DFT results

compound & space group & system & functional & remark & result \\
\hline
α-cristobalite SiO2(101) with 4.9 single silanols per nm² & - & reacted MeCHO (turned into C2H5O2 (with OH from the slab, on Si)), coverage 0.61 per nm² & r²SCAN on r²SCAN+rVV10 geometries & other products may be lower & change in vacuum level on adsorption (after minus before) -0.16 eV \\
amorphous ZrO2 on amorphous Al2O3 & - & mean line of the regular Al atoms inside the amorphous Al2O3 in a stack & HSE06 ΔSCF & one small model of the interface & Al 2p core level to amorphous ZrO$_{2}$ VBM energy separation (calibrated to one measured peak) 71.80 eV \\
trigonal tellurium & No. 152 & Ge at a substitutional site & r²SCAN+rVV10 with HSE06 band edges + a hydrogenic model with r²SCAN's band mass & an unsure finite-size correction; not converged with the cell's size; spin-orbit coupling matters here, and is left out; this method missed its lab check & (0/−1) defect level above the top of the valence band 0.00 eV; (0/−1) defect level below the bottom of the conduction band 0.61 eV \\
gaseous MoF4 & - & name: molybdenum tetrafluoride & B2GP-PLYP-D3(BJ)//ωB97X-D3(BJ) & not checked against measurements & vertical ionisation energy (VIE) 9.91 eV; first adiabatic ionization energy 9.46 eV; electron affinity at the fixed neutral geometry 0.32 eV; EA_ad 2.40 eV; anion vertical electron detachment energy (VEDE) 3.75 eV \\
He + Ag system (two neutral atoms in free space) & - & lowest electronic state found, classical scattering by the repulsive part of the potential, by centre-of-mass energy & scalar-relativistic PBE0 & not checked against measurements & σ$_{m}$ at 100 eV 1.57 Å²; σ$_{m}$ at 300 eV 0.804 Å²; σ$_{m}$ at 1000 eV 0.341 Å²; σ$_{m}$ at 3000 eV 0.124 Å² \\
polar o-phase (Pca21) HfO$_{2}$ (011) film with 6 layers of metal ions and vacuum on both sides & - & polar axis c, bare & r²SCAN on r²SCAN+rVV10 geometries & not checked against measurements; includes the effect of the field from its faces' net charge; it may have no barrier to the lower form; only metastable & surface excess energy per unit area relative to the parent crystal, averaged over both sides 1.962 J m⁻²; relative energy ΔE referenced to monoclinic P21/c bulk 819.5 meV per cation \\
CO adsorbed on Si-terminated PtSi(011) (axes b < a < c) & - & - & r²SCAN+rVV10//rev-vdW-DF2 & the same calculation in rev-vdW-DF2 missed its lab check on binding energies & harmonic free energy of adsorption at 10 Pa and 200 °C 0.33 eV; harmonic free energy of adsorption at 10 Pa and 300 °C 0.55 eV; harmonic free energy of adsorption at 10 Pa and 400 °C 0.77 eV \\
the gas-phase dissociative ionization e⁻ + IF4 → IF3 + F⁺ + 2 e⁻ & - & - & B2GP-PLYP-D3(BJ)//ωB97X-D3(BJ) & not checked against measurements & minimum energy thermochemically required for the reaction at 0 K 19.19 eV \\
beta-gallia & - & Ni at the Ga position, charge 0, spin 1/2, on the Ga site with 6 O at a mean 2.00 Å, about C1 symmetry, nucleus: O with 2 Ga at 1.85 to 1.96 Å and 1 Ni at 1.91 Å, 1.91 Å from the atom with the most spin & hybrid DFT (HSE06) & - & principal component of A(¹⁷O) with the smallest absolute value -12.4 MHz; intermediate-magnitude principal value of the ¹⁷O hyperfine tensor -16.7 MHz; ¹⁷O HFC principal value A$_{ii}$ (greatest in magnitude) -17.0 MHz; core spin-polarisation contribution to A$_{iso}$(¹⁷O) -2.41 MHz \\
pristine TiN(100) & - & inhibitor layer of trichloro(propyl)silane (bound by Si(nPr)Cl3 → SiC3H7Cl2* + Cl*), 1.78 nm² cell, 0.6 molecules per nm² & r²SCAN+rVV10 & its electronic state is in doubt & van der Waals footprint of the molecules as a fraction of the surface area 0.28; diameter of the largest pinhole in the layer 9.7 Å; mean height of the topmost atoms of the molecules above the surface 5.3 Å \\
gas-phase ligand exchange between WCl$_{6}$ and SiH$_{2}$I$_{2}$ to form WCl$_{5}$I and SiH$_{2}$ClI & - & - & transition-state theory with Eckart tunneling on ωB97M-V//ωB97X-D3(BJ) & not checked against measurements & high-pressure-limit log₁₀(reaction efficiency per collision) at 100 °C -24.8; high-pressure-limit log₁₀(reaction efficiency per collision) at 200 °C -20.8; high-pressure-limit log₁₀(reaction efficiency per collision) at 300 °C -18.1; high-pressure-limit log₁₀(reaction efficiency per collision) at 400 °C -16.2 \\
zinc-blende silicon carbide & - & Y at the C position, charge +3, Y relaxed off the site, no free-carrier scattering & HSE06 (partly with r²SCAN force constants) + T-matrix and Boltzmann transport & the same calculation in r2SCAN missed its lab check on dopants that give free carriers; the defect's scattering is probably a little low; may not be converged in the phonon mesh; from a small supercell, whose images affect the defect strongly & lattice contribution to the thermal conductivity at 300 K with 1 × 10¹⁷ defects per cm³ 537 W m-1 K-1; κ$_{ph}$ (T = 300 K, n$_{def}$ = 1 × 10¹⁸ cm⁻³) 505 W m-1 K-1; lattice heat conductivity for 1 × 10¹⁹ defects per cubic centimeter at 300 K 354 W m-1 K-1; lattice heat conductivity for 1 × 10²⁰ defects per cubic centimetre at 300 K 136 W m-1 K-1 \\